## cubic ScHf7Os8 (Pm-3m)
DFT-r2SCAN results
net magnetic moment μ: 0.00 μB per atom